Calculated properties

Within r²SCAN, Cd3BeO4 in Pmn21 is found to have a net magnetic moment μ of 0.00 μB per atom.